Computed values

We ran optB88-vdW//rev-vdW-DF2 on the surface reaction AlH3Cl_ads → AlH2Cl_ads + H_ads on single-crystal Ru(0001) (remark: the same calculation in rev-vdW-DF2 missed its lab check) and found that its activation energy from the adsorbed reactant is 0.09 eV.